Computed values

compound; case; method; remark; result
Si(100)-(2×1), with one Cl on each dimer atom; "etch step Cl2(g) → Cl (held as an anion, near the surface but with no covalent bond to it) + Cl (on the site's own Si and its neighbour Si), with the surface's Si-Si (the named bond) parted (the first reaction of Cl2 near the Si-Si dimer bond of (*Ge)2(*SiCl)SiCl; Ge in place of two of the site's Si neighbours), 1.18 nm² cell"; r2SCAN+rVV10; not checked against measurements; "ΔE_ads before reaction (negative if bound) -0.18 eV; reaction energy referenced to the separated reactants -0.24 eV"
OH-terminated α-cristobalite SiO2(101), 4.9 single SiOH/nm²; "reaction O-SiH(NMe2)2* + NH3 → O-SiH(NH2)(NMe2)* + HNMe2 (co-reactant's ligand exchange; following O-H* + SiH(NMe2)3 → O-SiH(NMe2)2* + HNMe2; the grafted Si is bonded to one O of the surface), 1.63 nm² supercell"; RPBE//r2SCAN+rVV10; not checked against measurements; "adsorption energy of the reactant before it reacts (negative values mean binding) -0.33 eV; E_rxn (separated products vs. separated reactants) -0.24 eV; E_rxn at the most stable site found (separated products vs. separated reactants) -0.23 eV; pre-desorption reaction energy, from separated reactants to adsorbed products -0.38 eV; energy of desorption of the gaseous product 0.14 eV"